Simulation summary

According to LAK on r2SCAN geometries, an In atom (neighbours O at 2.11, 2.15, 2.18, 2.29 and 2.55 Å; nearest metal In at 2.83 Å; 4.73 Å from the defect) with the most spin in its sphere at an O vacancy holding one H (charge 0; as H on metal; the missing O was bonded to 1 In, 1 Ga and 1 Zn; nearest metals Zn at 1.4 Å, Ga at 2.0 Å, In at 3.0 Å, In at 3.2 Å and Ga at 3.3 Å) in amorphous InGaZnO4 generated with a cooling rate of 270 K/ps (remark: not checked against measurements; a learned potential made the glass; it may ionize in a larger cell; the isotropic part lacks core polarization; this form is never the stable one in HSE06) has an a_iso(¹¹⁵In) of 3195 MHz, a principal value of A(¹¹⁵In) with the smallest magnitude of 3112 MHz, a ¹¹⁵In hyperfine interaction along the principal axis of second-strongest coupling of 3116 MHz and a principal ¹¹⁵In hyperfine coupling constant of greatest magnitude of 3356 MHz.